formula	space group	system	method	remark	result	expt.
CrSi$_{2}$ (chromium disilicide)	P6$_{4}$22, no. 181	+1.2% uniaxial strain along [0001]	r²SCAN	-	directionally averaged hole effective mass (harmonic mean) 1.177 m0; strain energy 2.037 meV per atom; axial stress under uniaxial loading (tensile positive) 4.655 GPa	unstrained CrSi2 (C40, P6222): hole mass = 3.2 m_e (density-of-states)
CrNbO$_{4}$ (chromium orthoniobate)	Cmcm, no. 63	-	SCAN	not the ground state; doubtful	directionally averaged hole effective mass (harmonic mean) 2.426 m0	-
YIn2AlO6	R3	-0.8% uniaxial strain along [0001]	AM05	-	directionally averaged hole effective mass (harmonic mean) 1.924 m0; strain energy 0.512 meV per atom; axial stress under uniaxial loading (tensile positive) -1.469 GPa	-
BaCaHf2O6	Fm-3m	-	GGA-PBEsol	doubtful	directionally averaged hole effective mass (harmonic mean) 1.186 m0	-
MgCdZn$_{2}$S$_{4}$	Pm, no. 6	+3% biaxial strain in the (001) plane, other dimensions held	GGA-PBE	-	directionally averaged hole effective mass (harmonic mean) 0.421 m0; strain energy 15.45 meV per atom; average in-plane stress (tensile positive) 3.683 GPa	-
ordered Ga$_{0.5}$Al$_{0.5}$P	P3m1, no. 156	-	LDA	-	directionally averaged hole effective mass (harmonic mean) 0.303 m0	-
ordered Ta$_{0.25}$Nb$_{0.75}$N	Pmm2, no. 25	+1.5% uniaxial strain along [010]	SCAN	doubtful	directionally averaged hole effective mass (harmonic mean) 0.215 m0	-
ordered Ge$_{0.25}$Si$_{0.75}$	Cm, no. 8	+2% uniaxial strain along [001], other dimensions held	GGA-PBE	-	directionally averaged hole effective mass (harmonic mean) 0.255 m0; strain energy 3.599 meV per atom; axial stress under uniaxial loading (tensile positive) 2.472 GPa	-